| formula | case | method | remark | result |
|---|---|---|---|---|
| aqueous etch step in which the Si-O bond of the Al-silicate cluster Si(OH)3-OAl(OH)2(H2O) is acid-hydrolyzed with H3O⁺ | 3 further explicit waters, etchant at 1 mol/L, associative path | ωB97M-V/C-PCM//B3LYP-D4 | this method missed its lab check; the change with temperature is unreliable; the metal has fewer neighbors than in many solids, so may react far more easily than its film; the metal may hold too few waters; forms with a further bridge, which can be much lower, were left out | log10 of the per-bond transition state theory rate in s⁻¹ at 80 °C in 1 M etchant 0.9; log10 of the per-bond transition state theory rate in s⁻¹ at 160 °C in 1 M etchant 1.7 |
| Si(100)-p(2×2) (bare surface, buckled dimers) | reaction Ge2H6 → GeH3* + GeH3*, 1.18 nm² cell | HSE06-D3(BJ)//r2SCAN+rVV10 | r2SCAN+rVV10 missed its lab check on barriers; a lower path may exist | activation energy from the adsorbed state 0.79 eV; apparent activation energy relative to the separated reactants -0.13 eV |